Computed values

| Formula | Symmetry | Case | Method | Remark | Result |
|---|---|---|---|---|---|
| gas-phase OA reaction Pt(CH3)2(cod) + GeH4 ⟶ PtH(GeH3)(CH3)2(cod) | - | cod: 1,5-cyclooctadiene | ωB97M-V//ωB97X-D3(BJ) | this method missed its lab check on transition metals' reaction enthalpies; the path may end in a higher isomer of the product | heat of reaction ΔH at 298 K 12.4 kJ/mol; ΔG_rxn (100 °C, 1 bar) 71.8 kJ/mol; ΔG_rxn (200 °C, 1 bar) 88.0 kJ/mol; ΔG_rxn (300 °C, 1 bar) 104.0 kJ/mol; ΔG_rxn (400 °C, 1 bar) 119.9 kJ/mol |
| molecule of O2 occupying an interstice in an amorphous oxide of In and Ga in the atomic ratio 1:5 | - | next to a void, where at charge 0 it settles as triplet-state O2, both O atoms lacking metal bonds, Fermi level at the bottom of the conduction band, O2 gas as the reference state | HSE06 (relaxed in HSE06) | a learned potential made the glass; not checked against measurements, and a related check on crystals missed; without dispersion; one site in one model | charged-state formation energy (q = -1) -0.20 eV; charged-state formation energy (q = -2) -0.95 eV |
| AlEt3 adsorbed on hydroxylated wurtzite ZnO(0001), with 5.6 bridging OH per nm² | - | molecular adsorption, coverage 0.92 nm⁻² | r2SCAN+rVV10 | the slab has an unscreened polarization field; at best metastable, as a reacted form is lower in r2SCAN+rVV10; a bond of the surface opens | substrate deformation energy E_def,sub 0.90 eV; molecular deformation energy on adsorption 0.78 eV; interaction energy between the distorted adsorbate and distorted surface -4.41 eV; nonlocal dispersion contribution to the adsorption energy -0.57 eV |
| Langmuir–Hinshelwood step NH3* + F* → NH2* + HF* on the (0001) surface of Ru precovered with 11.8 F per nm² | - | supercell area of 1.02 nm² | RPBE//rev-vdW-DF2 | an adsorbed state may be short-lived | activation energy of the reverse reaction from the separately adsorbed products 0.79 eV |
| non-crystalline HfO2 carrying 6.7 OH per nm² of surface | - | surface Hf atom (bonded to 5 O, and to O of the adsorbate; 2.9 Å below the adsorbate-free surface's top heavy atom) beside intact adsorbed Ti(OMe)4, areal coverage of 0.84 per square nanometer | r2SCAN on r2SCAN+rVV10 geometries | one small patch, and a learned potential made the glass; a bond of the surface opens | Bader atomic charge q(Hf) in the electronic ground state 2.62 e; final-state partial charge on Hf from Bader analysis, including the charge of the core hole 2.76 e |
| bare Cu(111) slab | - | C atom (in CO; bonded to O, and to 3 Cu of the surface) of the adsorbed product of the step Ni(CO)4 → Ni(CO)3* + CO*, areal coverage of 1.14 per square nanometer | r2SCAN+rVV10 | the product may have lower forms | bond distance R(C–O) 1.16 Å; shortest adsorbate–surface C–Cu distance 2.02 Å; max. C-Cu bond length (adsorbate-substrate) 2.03 Å; vertical distance above the highest heavy atom of the adsorbate-free surface 1.5 Å |
| gaseous Mo(allyl)2 | - | name: bis(allyl)molybdenum | G0W0@ωB97X-D3(BJ)//ωB97X-D3(BJ) | not checked against measurements; a ground state's spin is unsure | BE of occupied level 7 (levels counted from the highest, degeneracies grouped) 10.2 eV; BE of occupied level 8 (levels counted from the highest, degeneracies grouped) 11.5 eV; BE of occupied level 9 (levels counted from the highest, degeneracies grouped) 13.0 eV; BE of occupied level 10 (levels counted from the highest, degeneracies grouped) 13.3 eV; BE of occupied level 11 (levels counted from the highest, degeneracies grouped) 14.3 eV; BE of occupied level 12 (levels counted from the highest, degeneracies grouped) 15.9 eV |
| bare Mo(110) | - | band of the O-C stretch of CH2 bonded to two Mo and O (one mode per cell) at the reacting site after the step OMe* → H2C=O* + H* (earlier: OMe is adsorbed alone), 1.1 nm² cell | r2SCAN+rVV10 | the product may have lower forms | average length of the stretching bonds 1.429 Å; Cartesian interatomic force constant along the bond 16.4 eV/Å²; share of the assigned vibration in the band 80 % |
| ordered Hf0.5Zr0.5O2 | No. 7 | H-Ga pair (H_{i}–Ga_{Hf}), ordered alloy, ground-state structure in each charge state | DFT-HSE06 | not checked against measurements | defect level E(0/-2) − Ev, hydrostatic strain with ΔV/V₀ = -1.5% 4.339 eV; defect level E(0/-2) − Ev, hydrostatic strain with ΔV/V₀ = +1.5% 4.300 eV; ε(0/-2) − E_VBM at -2% biaxial (001) strain 4.355 eV; ε(0/-2) − E_VBM at +2% biaxial (001) strain 4.268 eV; Fermi level above EV at which the stable charge state changes between 0 and -2, at -1% strain under uniaxial stress along [100] 4.272 eV; Fermi level above EV at which the stable charge state changes between 0 and -2, at +1% strain under uniaxial stress along [100] 4.360 eV |
| SH/H-terminated Ge(100)-(2×1) (one of each per dimer, all SH on the same side of the dimer row) | - | band of the Ge-S stretch of SH bonded to Ge (2 modes per cell) at the reacting site before the step S-H* + HfCl4 → S-HfCl3* + HCl, 1.3 nm² surface cell | r2SCAN+rVV10 | - | mean harmonic wavenumber weighted by IR intensity 376 cm⁻¹; ω_harm (D in place of H) 367 cm⁻¹ |
| m-zirconium(IV) oxide | - | La-F pair (La_{Zr}–F_{O}), charge +1, spin 1/2, on the O site with 3 Zr at a mean 2.09 Å, about C1 symmetry, nucleus: O with 2 Zr at 2.06 to 2.12 Å, 1 O at 2.10 Å and 1 La at 2.36 Å, with the most spin | r2SCAN on HSE06 geometries | a lower, rearranged state exists; in a test radical the isotropic part was over 25% off the all-electron value | ¹⁷O Fermi contact term -78.7 MHz; anisotropic part b of the ¹⁷O hyperfine interaction (A∥ = a_iso + 2b) -75.9 MHz |
| tantalum(III) nitride | No. 189 | Ir diffusion via vacancies, Ta-site substitutional–vacancy pair, vacancy also on the Ta site | PBEsol on r2SCAN geometries | the same calculation in r2SCAN missed its lab check; may not be converged with the cell's size | extrinsic diffusion activation energy (fixed vacancy concentration) 3.58 eV |
| NH2/H-terminated GaN(10-10) (one NH2 on each surface Ga, one H on each surface N) | - | band of the N-H stretch of weakly hydrogen-bonded NH bonded to three Ga (one mode per cell) at the reacting site before the step N-H* + HfCl4 → N-HfCl3* + HCl, 1.0 nm² surface cell | DFT-PBEsol | not checked against measurements; rough, from few k-points | total in-plane IR intensity per cell (both components added) 240 km/mol |
| alpha-quartz germanium(IV) oxide | - | Y-N pair (Y_{Ge}–N_{O}), most favourable atomic arrangement for each defect charge | DFT-HSE06 | the pair may not be bound; the supercell may bias an open shell's anisotropy; its two charges lie on unlike sites or axes; a charge isn't stable at this strain; not checked against measurements | ε(0/-1) − E_VBM at -2% biaxial (001) strain 3.507 eV |
| amorphous In-Ga-Zn oxide (In:Ga:Zn = 1:4:1) | - | metal with a share of the trapped electrons at interstitial H (charge -1; with two electrons trapped on metals) | LAK ΔSCF on r2SCAN geometries | not checked against measurements; a learned potential made the glass; some sites may ionize in a larger cell; some sites include a lasting rearrangement of the glass; most sites are probably less stable than at charge +1 | site-to-site variation (1σ) in the Zn 2p core-level shift across the 6 sites where the atom in question is Zn 0.23 eV |
| 3C-carborundum | - | Cr substituting for Si, 3C polytype, charge 0, spin 1, about Td symmetry, nucleus: Si with 4 C at 1.89 Å, 4.36 Å from the atom with the most spin, mean of 6 alike | r2SCAN on HSE06 geometries | the isotropic part lacks core polarization | isotropic hyperfine constant a(²⁹Si) -0.65 MHz; b(²⁹Si) (A∥ = a + 2b) -0.21 MHz |
| vapor-phase conversion of Zn(CH3)2 and NH2 into Zn(CH2)(CH3) and NH3 by an abstraction mechanism | - | - | ωB97M-V//ωB97X-D3(BJ) | - | κ_Eckart (highest TS, 100 °C) 8.3; κ_Eckart (highest TS, 200 °C) 3.6; κ_Eckart (highest TS, 300 °C) 2.4; κ_Eckart (highest TS, 400 °C) 1.9 |
| Ir(CH2CHCH2)3* dissociation into Ir(CH2CHCH2)2* and CH2CHCH2* on O-precovered Ir(211) (7.7 O/nm²) | - | supercell area of 1.82 nm² | harmonic transition-state theory on optB88-vdW//rev-vdW-DF2 | the same calculation in rev-vdW-DF2 missed its lab check on clean surfaces' barriers; may be too fast, as any rise to the separated fragments isn't counted | log10 of the forward rate constant in s⁻¹ at 200 °C 1.6; log10 of the forward rate constant in s⁻¹ at 300 °C 3.5; log10 of the forward rate constant in s⁻¹ at 400 °C 4.8; log10 of the reactive uptake coefficient at 300 °C, excluding site blocking by the layer 0.0 |
| non-crystalline In-Zn oxide of metal composition In:Zn = 1:3 | - | In atom (with a share of the trapped electrons; neighbours O at 2.12, 2.17, 2.19 and 2.29 Å; nearest metal In at 2.88 Å; 2.2 Å from the defect) at an O vacancy holding one H (charge -1; as H on metal; the missing O was bonded to 2 In and 1 Zn; nearest metals Zn at 1.9 Å, In at 2.1 Å, In at 2.2 Å, Zn at 2.6 Å and Zn at 2.9 Å) | LAK ΔSCF on r2SCAN geometries | not checked against measurements; a learned potential made the glass; it may ionize in a larger cell; metals trap two of the electrons, and in HSE06 such forms are almost never as stable as charge +1; without the cell's charged background, about 0.2 eV higher per unit of positive charge | In 3d XPS binding energy shift vs. the mean over In atoms in the defect-free film -0.67 eV |
| non-crystalline Ga-Zn oxide of metal composition Ga:Zn = 1:2 | - | O atom (bonded to 1 Ga and 3 Zn at 1.87 to 2.06 Å) (the higher in coupling of 2 such), pristine structure from quench run 6 | DFT-r2SCAN | such values missed their lab check; a learned potential made the glass | ¹⁷O quadrupole coupling constant (C_Q) 3.10 MHz; quadrupolar asymmetry 0.69 |
| c-elemental silicon | - | Al-Al pair (Al_{Si}–Al_{Si}), overall spin moment 0 μB when the defect charge is 0, 1 μB when it is -1 | HISS | such values missed their lab check | relaxation energy in charge state 0, from the equilibrium geometry of charge state -1 0.29 eV; HR factor, q = 0, starting at the q = -1 geometry 11; effective phonon energy at charge 0, 0/-1 configuration coordinate 25 meV; relaxation energy in charge state -1, from the equilibrium geometry of charge state 0 0.42 eV; HR factor, q = -1, starting at the q = 0 geometry 11; effective phonon energy at charge -1, 0/-1 configuration coordinate 38 meV |
| amorphous Si3N4 with NH2 and NH surface densities of 4.3 and 4.3 nm⁻² | - | etch step (*N)Si(OH)3 + H2O(g) + H2O(g) → *NH + H2O(g) + Si(OH)4(g) (H2O breaking the last Si-N back bond, with a second H2O as the proton's relay; once the site has reacted with 2 H2O), scission of the 1.75 Å bond at the Si with starting bonds Si-O 1.62, 1.64, 1.64 Å and Si-N 1.75 Å, in-plane cell area 1.16 nm² | r2SCAN+rVV10 | one patch of a glass that a learned potential made; one site of one small amorphous model; the surface is metastable, as it has a lower form | slab valence band maximum (VBM) including surface states, relative to vacuum, before reaction -5.31 eV; slab conduction band minimum (CBM) including surface states, relative to vacuum, before reaction -1.26 eV |
| molybdenum mononitride | No. 62 | V impurity, element-rich limits at μi = μi(pure element) or where a vacancy formation energy reaches zero, other compounds neglected | RPBE on r2SCAN geometries | not checked against measurements; the perfect host can distort, which makes this less sure; this route is in doubt | equilibrium interstitial diffusion activation energy Q in the Mo-rich limit, measured from its lowest-energy site 8.57 eV; equilibrium interstitial diffusion activation energy Q in the N-rich limit, measured from its lowest-energy site 9.01 eV |
| non-crystalline Ga-Zn oxide of metal composition Ga:Zn = 5:1 | - | Ga atom (neighbours O at 1.75, 1.81, 1.96 and 2.07 Å; nearest metal Ga at 3.02 Å; 2.22 Å from the defect) at an O vacancy (charge +2; the missing O was bonded to 2 Ga and 2 Zn; nearest metals Ga at 2.2 Å, Ga at 2.4 Å, Zn at 2.5 Å, Zn at 2.8 Å and Ga at 3.4 Å) | HSE06 on r2SCAN geometries | such values missed their lab check; a learned potential made the glass | nuclear quadrupole coupling constant C_Q of ⁷¹Ga -45.0 MHz; quadrupolar asymmetry 0.78 |
| Al2O3 on 4H-SiC(0001) | - | O atom (bonded to 2 Al at 1.74 to 1.79 Å with an angle of 116°; 3.2 Å from the defect's centre; 3.1 Å into the amorphous Al2O3 from the interface at the Si face (0001) of 4H-SiC) at an O vacancy (charge 0; 2.9 Å into the amorphous Al2O3 from the interface at the Si face (0001) of 4H-SiC) in a stack | PBEsol ΔSCF on HSE06 geometries | atoms' shifts narrowly missed their lab check; one small model of the interface | O 1s BE shift vs. the same atom without the defect -0.04 eV; O 1s ΔBE, initial-state part (with defect minus without, same atom) 0.10 eV; final-state term of ΔEB(O 1s) relative to the same atom in the defect-free model -0.14 eV |
| IGZO | No. 160 | interstitial B atom, ordered host, defect in charge state +3 | HSE06 (partly with r2SCAN force constants) + T-matrix | not checked against measurements; the defect's scattering is probably a little low; a charged defect's resonance can depend on the cell's size; the real, disordered material conducts heat much less well | lowest frequency of resonant phonon scattering, identified from phase shifts, sharp or broad 2.1 THz |
| GdScO3 (perovskite) | - | P21/c phase, (111) film, biaxial strain of -2% | DFT (LDA) | not checked against measurements; 4f levels left out | computed band gap Eg 4.31 eV |
| gas-phase reaction Hf(iBu)(OMe)3 → Hf(OMe)3 + iBu | - | - | a collision-limit estimate on ωB97M-V//PBE0-D3(BJ) | not checked against measurements | log10 of the upper limit to the high-pressure-limit rate constant (s⁻¹) at 200 °C -13.5; log10 of the upper limit to the high-pressure-limit rate constant (s⁻¹) at 300 °C -7.5; log10 of the upper limit to the high-pressure-limit rate constant (s⁻¹) at 400 °C -3.2 |
| hydroxylated α-Al2O3(1-102) with 4.1 μ1-OH and 4.1 bridging OH per nm² | - | ordered monolayer of the silanetriol C6H8O3Si (O-H* + R-Si(OH)3 → O-Si(OH)2R* + H2O, R = phenyl), 4.11 molecules/nm², 2 per cell | rev-vdW-DF2 | the silanes aren't cross-linked; protons moved, so the layer isn't quite the equation's product | average number of bonds formed with the substrate 2 per molecule; mean bonding distance between silicon in the molecule and oxygen in the surface 1.64 Å; mean bonding distance between oxygen in the molecule and aluminum in the surface 1.85 Å |
| gaseous Ni(CO)(PH3) | - | name: carbonyl(phosphine)nickel | binary-encounter-Bethe (BEB) theory on G0W0 levels//ωB97X-D3(BJ) | not checked against measurements | electron-impact total ionization cross section (TICS) at 8 eV 0.382 Å²; electron-impact total ionization cross section (TICS) at 10 eV 1.11 Å²; electron-impact total ionization cross section (TICS) at 12 eV 1.78 Å²; electron-impact total ionization cross section (TICS) at 15 eV 2.94 Å²; electron-impact total ionization cross section (TICS) at 20 eV 5.55 Å²; electron-impact total ionization cross section (TICS) at 30 eV 9.28 Å² |
| aqueous Ga-N scission with HF as the etching species (GaCl2(H2O)-NHGa(OH)2(H2O) cluster for GaN) | - | 3 additional explicit water molecules, 1 M etchant, pathway in which the metal first binds the incoming group | LC-ωPBE-D3(BJ)/SMD//B3LYP-D4 | this method missed its lab check; includes the metal's uptake of water; the metal may hold too few waters; forms with a further bridge, which can be much lower, were left out | ΔG of the reactant complex vs. separated reactants (25 °C) -2.8 kJ/mol; Gibbs free energy of the first transition state (Ga-F bond formation) relative to the separated reactants at 25 °C 24.9 kJ/mol; G_rel of the intermediate after coordination of a new non-water ligand to the metal and before bond cleavage (25 °C, reference: separated reactants) -13.5 kJ/mol; ΔG of TS2 vs. separated reactants (Ga–N cleavage, 25 °C) 52.0 kJ/mol; G_rel of the product complex (25 °C, reference: infinitely separated reactants) -33.9 kJ/mol |
| hydroxylated α-cristobalite SiO2(101) (single silanols, 4.9 OH/nm²) | - | band of the antisymmetric C-H stretch of CH3 bonded to N (the higher in wavenumber of 2 such; 5 modes per cell) at the reacting site after the step Hf-O-H* + Hf(NMe2)4 → Hf-O-Hf(NMe2)3* + HNMe2 (earlier: HfCl4 binds at O-H and loses Cl as HCl, then H2O replaces the grafted group's Cl with OH, releasing HCl (three times)), 1.6 nm² surface cell | r2SCAN+rVV10 | not checked against measurements; the product may have lower forms | IIR per cell (E ⊥ surface) 24 km/mol |